First-principles data

We ran r²SCAN on tetragonal La4O4TeSe [#123] and found that its density is 6.36 g/cm^3, its formation energy ΔEcp relative to the most competing phases is 6 meV per atom and its cohesive energy of the solid is 6.53 eV atom⁻¹. When LiBe2AlC2 [R3m] is calculated with r²SCAN, the density is 2.54 g/cm^3, the formation energy ΔEcp relative to the most competing phases is 141 meV per atom and the cohesive energy of the solid is 4.79 eV atom⁻¹. We ran r2SCAN+rVV10 on Li2HgCl2 [I4/mmm] and found that its density is 4.57 g/cm^3, its formation energy ΔEcp relative to the most competing phases is 95 meV per atom and its cohesive energy of the solid is 2.93 eV atom⁻¹. When TlCuTiTe3 [P21/m] is calculated with r²SCAN, the density is 6.93 g/cm^3, the formation energy ΔEcp relative to the most competing phases is 5 meV per atom and the cohesive energy of the solid is 3.47 eV atom⁻¹. We ran r²SCAN on ScCu2Ga3 [P6/mmm] and found that its density is 6.89 g/cm^3, its cohesive energy of the solid is 3.70 eV atom⁻¹ and its total DOS at the Fermi energy is 0.278 per eV per atom. We ran r2SCAN+rVV10 on Ruddlesden-Popper ZrBa2O4 and found that its density is 6.08 g/cm^3, its formation energy ΔEcp relative to the most competing phases is -8 meV per atom and its cohesive energy of the solid is 6.57 eV atom⁻¹. We ran r²SCAN on ThOs2Si2 [I4/mmm] and found that its density is 12.75 g/cm^3, its formation energy ΔEcp relative to the most competing phases is -141 meV per atom, its cohesive energy of the solid is 7.13 eV atom⁻¹ and its total DOS at the Fermi energy is 0.49 per eV per atom. We ran r²SCAN on cubic Zn7W [#225] and found that its density is 9.31 g/cm^3, its cohesive energy of the solid is 2.21 eV atom⁻¹ and its total DOS at the Fermi energy is 0.236 per eV per atom.